| Crystal | Space group | Theory | Remark | Result |
|---|---|---|---|---|
| BaLaMg2Sn2 | P-3m1 | r2SCAN | - | n(Ba 5p) per atom summed over filled states 6.0; barium 5p band centre (filled states only, Fermi level at zero) -14.25 eV; n(La 5d) per atom summed over filled states 2.6; lanthanum 5d band centre (filled states only, Fermi level at zero) -2.16 eV; n(La 4f) per atom summed over filled states 0.1; lanthanum 4f band centre (filled states only, Fermi level at zero) -1.55 eV |
| CrB-type ScSi | Cmcm | r2SCAN | metallic, and in good metals electrons carry most of the heat | electronic thermal conductivity from the Wiedemann–Franz law at 300 K 41 W/m-K; B/G ratio 1.41; longitudinal speed of sound 7.89 km/s; transverse elastic wave velocity v_t 4.76 km/s; average acoustic velocity 5.26 km/s; θ_Debye 597 K; minimum phonon thermal conductivity 1.4 W/m-K |
| LiCuNp2O2Te2 | P-4m2 | r2SCAN | - | atomic volume 19.9 Å3/atom |
| Sr12As5N2 | C2/m | r2SCAN+rVV10 | - | n(As 4s) per atom summed over filled states 1.8; arsenic 4s band centre (filled states only, Fermi level at zero) -10.42 eV; n(As 4p) per atom summed over filled states 4.9; arsenic 4p band centre (filled states only, Fermi level at zero) -2.35 eV; n(N 2p) per atom summed over filled states 4.8; nitrogen 2p band centre (filled states only, Fermi level at zero) -2.19 eV |
| BaSr4In2 | R-3m | r2SCAN | - | reflection dip wavelength λ_dip 440 nm; minimum reflectance of the dip 37 % |
| BaPdPtAl5 | Imm2 | r2SCAN | - | density of electronic states at ε_F 0.28 per eV per atom |
| Rb2CaUS4 | P2/m | r2SCAN+rVV10 | - | conduction-band effective mass 3.30 mₑ |
| ordered TlBa0.5Ca0.5Cl3 | P21/c | r2SCAN+rVV10 | - | nearest-neighbour Ca–Cl distance 2.72 Å; nearest-neighbour Ba–Cl distance 3.03 Å; nearest-neighbour Tl–Cl distance 3.06 Å |